{"formula": "gaseous RuF(CO)⁻", "case": "triplet, anion of: carbonylfluororuthenium", "xc": "ωB97X-D3(BJ)", "ZPE [eV]": 0.255, "min. harmonic vib. freq. [cm^-1]": 94, "highest normal-mode frequency (harmonic) [cm^-1]": 1889}
{"formula": "gaseous Zr(NMe2)(OH)2⁺", "case": "singlet, cation of: (dimethylamido)dihydroxozirconium", "xc": "ωB97X-D3(BJ)", "ZPE [eV]": 2.955}
{"formula": "gaseous ZnH(OtBu)", "case": "name: (tert-butoxo)hydridozinc", "xc": "ωB97X-D3(BJ)", "ZPE [eV]": 3.602}
{"formula": "gaseous Pd(OAc)", "case": "name: (acetato)palladium", "xc": "ωB97X-D3(BJ)", "ZPE [eV]": 1.385, "min. harmonic vib. freq. [cm^-1]": 36, "highest normal-mode frequency (harmonic) [cm^-1]": 3189}
{"formula": "gaseous FeF2(CO)⁻", "case": "quartet, anion of: carbonyldifluoroiron", "xc": "ωB97X-D3(BJ)", "ZPE [eV]": 0.278, "min. harmonic vib. freq. [cm^-1]": 79, "highest normal-mode frequency (harmonic) [cm^-1]": 1960}
{"formula": "gaseous SiCl3(NSi2H6)⁻", "case": "doublet, anion of: trichloro(disilylamino)silane", "xc": "ωB97X-D3(BJ)", "ZPE [eV]": 1.718}
{"formula": "gaseous Ta(NEt)I3⁻", "case": "doublet, anion of: (ethylimido)triiodotantalum", "xc": "ωB97X-D3(BJ)", "ZPE [eV]": 1.975}
{"formula": "gaseous Ir(CO)(PH3)⁺", "case": "singlet, cation of: carbonyl(phosphine)iridium", "xc": "ωB97X-D3(BJ)", "ZPE [eV]": 1.024, "min. harmonic vib. freq. [cm^-1]": 82, "highest normal-mode frequency (harmonic) [cm^-1]": 2545}